DFT results

Within r2SCAN, a (100) slab of C15 Ir2Y (space group Fd-3m) (outermost layer a half layer of Y, subsurface 2 Ir) is found to have a directionally averaged tensile surface stress of 1.9 N/m.
An antimony-for-tellurium substitution (Sb_Te) in zinc-blende ZnTe was studied in HSE06 (remark: further charges may be stable), where its acceptor ionization energy (0/−1) equals 0.46 eV and its E_CBM - E(0/−1) equals 1.86 eV.
Within HSE06, a bromine-for-sulfur substitution (Br_S) in beta-gallium monosulfide is found to have an E(+1/0) - E_VBM of 1.76 eV, a donor ionization energy (+1/0) of 0.57 eV, an acceptor ionization energy (0/−1) of 2.05 eV and an E_CBM - E(0/−1) of 0.28 eV.
Within HSE06, Al on Zn's site next to N on O's site in InGaZnO4 (space group P2/m) (an ordered alloy) (remark: Al_Zn–N_O(+5) has rearranged away from the named sites; Al_Zn–N_O(+5) may not be converged; the host may rearrange around Al_Zn–N_O(+5)) is found to have an E(+5/+1) - E_VBM of 0.57 eV and an E_CBM - E(+5/+1) of 2.42 eV.
Within r2SCAN, Y at infinite dilution in InPdCa (space group Pnma) (remark: it replaces Ca; with a chemical potential of -1.05 eV for the replaced atom) is found to have a solution energy relative to the elemental solute of -1.36 eV.
Within r2SCAN with HSE06 band edges, a germanium-site vacancy (V_Ge) in diopside-type MgCaGe2O6 (in the growth that favours it most) is found to have a formation energy (charge +2, Fermi level at VBM) of 2.56 eV, a formation energy (charge +1, Fermi level at VBM) of 3.42 eV, a formation energy (charge 0, Fermi level at VBM) of 4.74 eV, a formation energy (charge -1, Fermi level at VBM) of 7.46 eV, a formation energy (charge -2, Fermi level at VBM) of 10.77 eV and a formation energy (charge -3, Fermi level at VBM) of 14.15 eV.
Within r2SCAN+rVV10 with HSE06 band edges, a selenium-site vacancy (V_Se) in Ge8Se7S (space group P-1) (site 2i at 0.39 0.41 0.65) (remark: further charges may be stable) is found to have an emission linewidth at room temperature for electron capture by the +2 charge state of 0.36 eV.
Within r2SCAN, a (010) slab of In2Mg5 (space group Ibam) (outermost layer a half layer of Mg, subsurface Mg and In) is found to have a γ_surf of 0.71 J/m2.